1. MoZrSi in Pnma, (101) surface plane: LDA work function 3.9 eV
2. OsZr₃O in Cmcm, (010) surface plane: r2SCAN work function 3.4 eV
3. Be₂Nb₃B₄ in C2/m, (40-1) surface plane: r2SCAN work function 4.5 eV
4. La3PBr3 in I4132, (100) surface: r2SCAN work function 2.4 eV
5. Fe₂GdSiC in Cmcm, (112) surface plane: r2SCAN work function 3.9 eV
6. Pd₂ZrCa in P4/mmm, (001) surface plane: r2SCAN work function 2.1 eV
7. HfMoN in P4/nmm, (001) surface: r2SCAN work function 3.0 eV
8. Ga₂Ag₂ZrHf in P-6m2, (11-20) surface plane: r2SCAN work function 4.4 eV
9. Al₇Au₄Y₃ in C2/m, (100) surface plane: r2SCAN work function 3.6 eV
10. Fe7Ni2 in P-3m1, (10-16) surface: r2SCAN work function 4.2 eV
11. YPdGa2 in Cmcm, (112) surface: r2SCAN+rVV10 work function 4.0 eV
12. Ni3In in Pm-3m, (211) surface: r2SCAN work function 4.4 eV